First-principles data

With r2SCAN+rVV10, we obtain for the etch step H2O2(g) → H2O (near the surface, with no covalent bond to it) + O (on a further Ge and its neighbour Si), with the surface's Ge-Si parted (the first reaction of H2O2 near the Si-Si back bond of (*GeH)(*Si)2SiH) on H-terminated Si0.5Ge0.5(100)-(2×1) with one H per dimer atom (near the site: one Si that starts bonded to Si at 2.35, Ge at 2.38, Ge at 2.40 and Ge at 2.41 Å, 1.22 nm² cell) (remark: one random arrangement of the alloy) a zero-point correction to the adsorption energy before reaction of 0.03 eV and a zero-point correction to the reaction energy (from the separated reactants to the product) of -0.01 eV.
Calculations on the etch step COF2(g) → COF (on 2 Si) + F (on 1 Si) (COF2 breaking its C-F bond) on clean Si(100)-p(2×2) with buckled dimers (A = 1.18 nm² per surface cell) with r2SCAN+rVV10 (remark: the adsorbed state is a chemically bound adduct; the path starts from an adduct) yield a zero-point correction to the adsorption energy before reaction of 0.02 eV.